First-principles data

HSE06 ΔSCF on r2SCAN geometries predicts that an O atom (of a hydroxyl; neighbours Ga at 1.88 Å (which has 4 O), Zn at 2.28 Å (5 O), In at 2.31 Å (3 O); H at 1.021 Å; 1.02 Å from the defect) at interstitial H (charge -1; as a hydroxyl; nearest metals Ga at 2.3 Å, Ga at 2.5 Å, Zn at 2.8 Å, In at 2.9 Å and In at 3.0 Å) in InGaZnO4 in the amorphous phase (remark: a learned potential made the glass; it may ionize in a larger cell; metals trap two of the electrons, and in HSE06 such forms are almost never as stable as charge +1; includes a lasting rearrangement of the glass; without the cell's charged background, about 0.2 eV higher per unit of positive charge) has an O 1s binding energy relative to the average for oxygen in the defect-free film of 1.05 eV.
r2SCAN gives an O atom (bonded to 2 In and 2 Zn; 2.47 Å from the defect) (the lower in shift of 2 such) at interstitial H (charge -1; as H on metal; nearest metals Zn at 1.7 Å, Zn at 1.8 Å, In at 2.8 Å, Zn at 2.9 Å and Zn at 3.1 Å) in amorphous oxide of In and Zn in the atomic ratio 1:1 (remark: not checked against measurements; a learned potential made the glass; usually not the lowest form at this charge; without the cell's charged background, about 0.2 eV higher per unit of positive charge; with the core hole its sign may differ) an initial-state O 1s core-level binding energy shift relative to the O average in the defect-free film of -0.25 eV and an initial-state O 1s core-level binding energy shift relative to the same atom in the defect-free structure of -0.22 eV.